Compound  Method  Remark  Result
H-transfer step from adsorbed CH2CH to the Mo(111) surface, CH2CH* → CH2C* + H*  rev-vdW-DF2  this method missed its lab check  forward barrier Ea,fwd, referenced to the adsorbed reactant 0.30 eV
scission of surface-bound CH3C(CH)NC(CH3)N into surface-bound CH3C(CH)N and CH3CN on the Al/Ni termination of NiAl(110)  rev-vdW-DF2  this method missed its lab check  forward barrier Ea,fwd, referenced to the adsorbed reactant 1.36 eV
the reaction CH3CH2CH2CH* → CH3CH2CH2C* + H* on Si-terminated Mo3Si(110)  r²SCAN+rVV10//rev-vdW-DF2  the same calculation in rev-vdW-DF2 missed its lab check  forward barrier Ea,fwd, referenced to the adsorbed reactant 0.46 eV
the reaction AlH2Cl* → AlH2* + Cl* on Al/Sc-terminated Al3Sc(111)  optB88-vdW//rev-vdW-DF2  the same calculation in rev-vdW-DF2 missed its lab check; the saddle has no imaginary mode on a rigid slab  forward barrier Ea,fwd, referenced to the adsorbed reactant 0.05 eV; saddle-point energy with respect to the gaseous reactant -1.66 eV